Simulation summary

Task: estimate the transition-state theory on ωB97M-V//r²SCAN+rVV10 result for the reaction [C4H9O3P]H* + HfCl4 → [C4H9O3P]HfCl3* + HCl at a full inhibitor layer of butylphosphonic acid (bound by BuPO3H2 + OH* → PC4H10O3* + H2O; 3.4 per nm²) on amorphous SiO2 with 4.1 OH/nm² (cell footprint 1.45 nm², gas pressure set to 10 Pa) (remark: not checked against measurements; a chelated product may be lower; an unconfirmed saddle; one patch of a glass that a learned potential made; the separated products may be too high; the slab has a lower form; with estimated vibrations).
Answer: log10 of the net rate per site in s⁻¹ at 150 °C, for this reaction in the absence of competing ones 1.4, log10 of the net rate per site in s⁻¹ at 250 °C, for this reaction in the absence of competing ones 3.6 and log10 of the net rate per site in s⁻¹ at 350 °C, for this reaction in the absence of competing ones 4.0